Simulation summary

Within r²SCAN shifted to the HSE06 gap, Pm3OSF5 (Pm) is found to have a 589 nm refractive index for polarization 59° off the c-axis of 1.88, a real part of the refractive index at 589 nm with the electric field 29° off the a axis of 1.90 and a refractive index n_b at 589 nm of 1.97.